Calculated properties

We ran r2SCAN+rVV10 on the coincidence interface of Si-terminated CoSi2(111) with two sheets of graphene (supercell with 3:7 surface unit cells, rotation angle 10.9°, in-plane strains in graphene of 0.1% and 0.1%) (remark: not checked against measurements; an idealized interface) and found that its work of separation for cleavage within the CoSi<sub>2</sub>, with its interfacial layer left attached is 3.67 J m-2.
We ran transition-state theory on optB88-vdW//r2SCAN+rVV10 on HfCl4 adsorbed on a full inhibitor layer of acetylacetone (enol) (bound by Hacac + OH* → C5H7O2* + H2O; 3.1 per nm²) on amorphous Ta<sub>2</sub>O<sub>5</sub> with 4.7 OH/nm² (cell footprint 1.27 nm²) (remark: not checked against measurements; one patch of a glass that a learned potential made; the slab has a lower form; with estimated vibrations) and found that its Arrhenius parameter E<sub>a</sub> of molecular desorption at 250 °C is 1.78 eV, its log10 of the molecular desorption rate constant in s⁻¹ at 150 °C is -3.4, its log10 of the molecular desorption rate constant in s⁻¹ at 250 °C is 0.7 and its log10 of the molecular desorption rate constant in s⁻¹ at 350 °C is 3.4.
When a two-atom system of uncharged Ni and Ag in free space (head-on approach along the lowest potential curve found, at the stated c.m. energy) is calculated with scalar-relativistic r2SCAN (remark: not checked against measurements), the distance of closest approach r<sub>0</sub> at E = 1000 eV is 0.610 Å and the distance of closest approach r<sub>0</sub> at E = 3000 eV is 0.4388 Å.
We ran transition-state theory on ωB97M-V//r2SCAN+rVV10 on 2,2,6,6-tetramethyl-3,5-heptanedione (enol) adsorbed on SiOCH, modeled as methylated amorphous SiO<sub>2</sub> with 2.8 Si-CH<sub>3</sub> and 1.4 OH per nm² (1.45 nm² slab cell, gas phase at 10 Pa) (remark: not checked against measurements; one patch of a glass that a learned potential made; the slab may have a lower form) and found that its log₁₀ of the equilibrium fractional surface coverage of the undissociated molecule at 250 °C, reactions excluded is -4.6.
We ran HSE06 on r2SCAN geometries on an O atom (bonded to 1 In, 1 Ga and 1 Zn; 2.06 Å from the defect) at interstitial H (charge -1; as a hydroxyl; nearest metals Ga at 2.4 Å, Zn at 2.7 Å, In at 2.7 Å, Ga at 2.9 Å and Ga at 3.0 Å) in amorphous InGaZnO4 (remark: such values missed their lab check; a learned potential made the glass; metals trap two of the electrons, and in HSE06 such forms are almost never as stable as charge +1; includes a lasting rearrangement of the glass) and found that its ¹⁷O quadrupole coupling constant (C_Q) is 4.21 MHz.
We ran r2SCAN+rVV10 on a stack of MoS2, MoS2 and WS2 (bottom to top) in AbA CaC AbA stacking (sites lettered from the bottom, anions in capitals, strained to a common lattice) (remark: not checked against measurements) and found that its interlayer electron transfer from layer 1 up to layer 2 is -1.80 ×10¹² cm⁻² and its interlayer electron transfer from layer 2 up to layer 3 is 0.79 ×10¹² cm⁻².
We ran r2SCAN+rVV10//rev-vdW-DF2 on (CH<sub>3</sub>)<sub>3</sub>CN on Si-terminated tetragonal WSi<sub>2</sub>(112) (remark: the same calculation in rev-vdW-DF2 missed its lab check) and found that its energy of formation from CH<sub>4</sub>(g), NH<sub>3</sub>(g) and H<sub>2</sub>(g) is 2.09 eV.
We ran DFT-PBEsol on Si [Fd-3m, #227] (under (001)[110] shear, all other stress components relaxed) and found that its shear force per unit deformed area at 1.4% shear strain is 1.03 GPa, its shear force per unit deformed area at 3.5% shear strain is 2.58 GPa, its shear force per unit deformed area at 7% shear strain is 5.05 GPa, its shear force per unit deformed area at 10.5% shear strain is 7.30 GPa, its shear force per unit deformed area at 14% shear strain is 9.25 GPa and its shear force per unit deformed area at 17.5% shear strain is 10.9 GPa.
When the reaction HCOOH* + Cl* → HCOO* + HCl* on Mo(110) precovered with 5.3 Cl per nm² (1.12 nm² of surface per periodic cell) is calculated with harmonic transition-state theory on RPBE//rev-vdW-DF2 (remark: the layer rearranges into a higher form than its reference, and a lower one may exist; only an estimate, as no saddle converged), the log10 of the site-normalized forward rate constant in s⁻¹ at unit coverages, 200 °C is 4.1, the log10 of the site-normalized forward rate constant in s⁻¹ at unit coverages, 300 °C is 5.7 and the log10 of the site-normalized forward rate constant in s⁻¹ at unit coverages, 400 °C is 6.8.
When the reaction Pt(PF3)4(g) + SiH4(g) → PtSi(s) + 4 PF3(g) + 2 H2(g) is calculated with optB88-vdW//rev-vdW-DF2 (remark: this method missed its lab check, putting depositions too far uphill), the ΔE<sub>el</sub> for the reaction is 0.26 eV, the Gibbs reaction energy at 200 °C, all gases at 1 bar each is -2.81 eV, the Gibbs reaction energy at 300 °C, all gases at 1 bar each is -3.38 eV and the Gibbs reaction energy at 400 °C, all gases at 1 bar each is -3.94 eV.
We ran DFT-r2SCAN on an In atom (bonded to 5 O; 2.96 Å from the defect) at an O vacancy (charge 0; the missing O was bonded to 3 In; nearest metals In at 1.3 Å, In at 2.2 Å, In at 3.0 Å, Zn at 3.3 Å and In at 3.3 Å) in amorphous In-Ga-Zn oxide (In:Ga:Zn = 5:1:6) (remark: such values missed their lab check, which had only other elements; a learned potential made the glass; includes a lasting rearrangement of the glass) and found that its ¹¹⁵In NQCC (C_Q) is 215 MHz and its η<sub>Q</sub> is 0.24.
We ran DFT-r2SCAN on an H at an O vacancy site in amorphous Ga Zn oxide with Ga and Zn in the atomic ratio 1:2 (q = -1, H–Zn = 1.63 and 1.90 Å, nearest O at 2.60 Å from H) (remark: a learned potential made the glass; this method's wavenumbers just missed their lab check) and found that its highest harmonic wavenumber of H is 1552 cm-1 and its Bader atomic charge of H is -0.47 e.
When TiCl<sub>4</sub> adsorbed on fluorinated α-Al<sub>2</sub>O<sub>3</sub>(0001) with 5.1 terminal F and 5.1 bridging F per nm² (non-dissociative adsorption, θ = 0.73 nm⁻²) is calculated with RPBE-D3//r2SCAN+rVV10 (remark: not checked against measurements), the E<sub>slab</sub>+ads − E<sub>slab</sub> − E<sub>ads</sub>,free is -0.54 eV.
When the reaction RuCl4* + Si* → RuCl3* + SiCl* on Ru(0001) is calculated with rev-vdW-DF2 (remark: this method puts whole depositions too far uphill), the ΔE of reaction with adsorbates at infinite separation is 0.29 eV.
When the reaction CCO* → C2* + O* on Ni(111) is calculated with rev-vdW-DF2 (remark: this method missed its lab check), the barrier height from the adsorbed reactant to the transition state is 2.30 eV.
We ran DFT-PBEsol on gallium-doped wurtzite Al<sub>0.75</sub>Sc<sub>0.25</sub>N (8.33% of cation sites) ((0001) growth plane, 0% biaxial strain, disorder represented by a single quasi-random Al<sub>32</sub>Sc<sub>12</sub>Ga<sub>4</sub>N<sub>48</sub> supercell) (remark: not checked against measurements) and found that its longitudinal bulk acoustic wave velocity along the c axis, open circuit is 8.76 km/s.
When the gas-phase dissociative ionization e⁻ + HfCl2(OtBu) → HfCl(OtBu) + Cl⁺ + 2 e⁻ is calculated with PBE0-D3(BJ)//ωB97X-D3(BJ) (remark: not checked against measurements; the spin-orbit correction may lower a closed shell slightly too much), the E<sub>th</sub> (thermochemical, 0 K) is 18.25 eV.
We ran RPBE on O<sub>2</sub> adsorbed on the clean β-Mo<sub>2</sub>N(001) surface (non-dissociative adsorption, θ = 0.69 nm⁻²) (remark: the same calculation in r2SCAN+rVV10 missed its lab check; the surface is metastable, as it has a lower form; at best metastable, as a reacted form is lower in r2SCAN+rVV10) and found that its E<sub>slab</sub>+ads − E<sub>slab</sub> − E<sub>ads</sub>,free is -2.21 eV.
When the reaction CH3C(CH2)CH3* → CH3C(CH2)CH2* + H* on N/Ti-terminated TiN(100) is calculated with rev-vdW-DF2, the breaking C-H bond distance at the TS is 1.49 Å, the ν<sub>imag</sub> of the transition state (magnitude, slab frozen) is 1214 cm-1, the net Bader charge of the adsorbate at the transition state is -0.17 e and the zero-point energy correction to the forward activation energy is -0.14 eV.
When the reaction In-O + HF → In-F + H-O of one molecule with one In-O bond in amorphous In2O3 (mean over 3 typical bonds) is calculated with rev-vdW-DF2 on r2SCAN+rVV10 geometries (remark: the same calculation in r2SCAN+rVV10 missed its lab check on reaction energies; a learned potential made the glass; the search is unsure in glasses with a metal; at some sites the attacked bond doesn't fully break), the overall reaction energy from the free gas molecule and guest-free glass to the product (negative if downhill) is 0.27 eV.
When a two-atom system of uncharged Ar and Zr in free space (lowest electronic state found, relative to the separated-atom limit) is calculated with scalar-relativistic MP2 (remark: not checked against measurements), the interatomic potential at 0.8 Å is 312.2 eV, the interatomic potential at 0.9 Å is 202.7 eV, the interatomic potential at 1 Å is 132.0 eV, the interatomic potential at 1.1 Å is 89.77 eV, the interatomic potential at 1.2 Å is 61.27 eV and the interatomic potential at 1.3 Å is 41.78 eV.
We ran r2SCAN-D4//PBE0-D3(BJ) on the gas-phase reaction GaH2(NCO) → GaH + HNCO (remark: not checked against measurements) and found that its enthalpy of activation, ΔH‡, at T = 298 K for one step is 226.1 kJ mol⁻¹.
We ran r2SCAN+rVV10 on a molybdenum adatom on platinum (100) (remark: this method missed its lab check on metal adatoms; one such structure, met by chance) and found that its E<sub>ads</sub> (free-atom reference) after it has entered or rearranged the surface is -6.479 eV.
When Mg on Si's site in beta-Si3N4 [P63/m] (neutral, 2 unpaired electrons) is calculated with DFT-HSE06 (remark: its small supercell probably lowers the symmetry), the d(Mg–N) for the 2 closest N atoms is 1.91 Å, the separation between magnesium and its 3rd closest neighbouring nitrogen atom is 1.97 Å and the distance between Mg and its 4th closest N neighbour is 2.01 Å.